DFT results

AgZnPO₄ in No. 14, antisite Zn on the Ag sublattice (ZnAg), in the growth that favours it most / r²SCAN with HSE06 band edges (remark: further charges may be stable) / formation energy with Fermi level at valence band top (charge +1) -0.75 eV / formation energy with Fermi level at valence band top (charge -1) 5.90 eV
ScAl₇N₈ in No. 8, antisite N on the Al sublattice (NAl), site 2a at 0.51 0 0.01, in the growth that favours it most / r²SCAN with HSE06 band edges / formation energy with Fermi level at valence band top (charge +2) 4.67 eV / formation energy with Fermi level at valence band top (charge +1) 6.10 eV / formation energy with Fermi level at valence band top (charge 0) 7.46 eV / formation energy with Fermi level at valence band top (charge -1) 10.21 eV / formation energy with Fermi level at valence band top (charge -3) 18.16 eV / formation energy with Fermi level at valence band top (charge -4) 23.22 eV
Cd₄OS₃ in No. 31, S vacancy (VS), site 2a at 0 0.15 0.61, in the growth that favours it most / r²SCAN with HSE06 band edges (remark: further charges may be stable) / formation energy with Fermi level at valence band top (charge +2) -1.77 eV / formation energy with Fermi level at valence band top (charge 0) 1.13 eV
BaY₂Si₂O₇F₂ in No. 2, Ba vacancy (VBa), in the growth that favours it most / r²SCAN with HSE06 band edges / formation energy with Fermi level at valence band top (charge +2) 3.94 eV / formation energy with Fermi level at valence band top (charge -1) 5.26 eV / formation energy with Fermi level at valence band top (charge -2) 7.26 eV